Computed values

With ωB97X-D3(BJ), we obtain for gaseous BrNO⁺ (doublet, cation of: nitrosyl bromide) a q_Hirshfeld(N) of 0.41 e, a q_Hirshfeld(O) of 0.32 e, a q_Hirshfeld(Br) of 0.26 e, a Hirshfeld spin population on the N atom of -0.01, a Hirshfeld spin population on the O atom of -0.02 and a Hirshfeld spin population on the Br atom of 1.03. With ωB97X-D3(BJ), we obtain for gaseous NsBu2⁺ (singlet, rearranged, cation of: di-sec-butylaminyl radical) a q_Hirshfeld(N) of -0.02 e. Calculations on gaseous BrNO (name: nitrosyl bromide) with ωB97X-D3(BJ) yield a q_Hirshfeld(N) of 0.14 e, a q_Hirshfeld(O) of 0.03 e and a q_Hirshfeld(Br) of -0.17 e. Calculations on gaseous F3NO⁻ (doublet, anion of: trifluoramine oxide) with ωB97X-D3(BJ) yield a q_Hirshfeld(N) of 0.16 e, a q_Hirshfeld(O) of -0.09 e, a lowest net atomic charge on F from Hirshfeld population analysis of -0.36 e, a highest Hirshfeld charge on any F atom of -0.35 e, a Hirshfeld spin population on the N atom of 0.18 and a Hirshfeld spin population on the O atom of -0.15.